Si0.5Ge0.5(100)-(2×1), with one H on each dimer atom, etch step Cl2(g) → Cl (on the site's neighbour Ge) + Cl (on the site's own Si), with the surface's Si-Ge parted (the first reaction of Cl2 near the Si-Si back bond of (*Ge)(*GeH)(*Si)SiH), at a site with one Si that starts bonded to H at 1.49, Si at 2.36, Ge at 2.40 and Ge at 2.45 Å, 1.22 nm² cell by r2SCAN+rVV10 (remark: one random arrangement of the alloy; so low a frequency is only rough) -> lower-bound value of the transition structure's imaginary frequency 123 1/cm
β-Si₃N₄(0001) surface with 6.0 Cl atoms and 6.0 NH groups per nm², etch step (*N)2(*NH)SiCl + HF(g) + HF(g) → (*N)(*NH)SiClF + *NH + HF(g) (HF breaking the Si-N back bond (to *N), with a second HF as the proton's relay), periodic slab with a lateral area of 1.50 nm² by r2SCAN+rVV10 (remark: the saddle covers only a later part of the step) -> lower-bound value of the transition structure's imaginary frequency 471 1/cm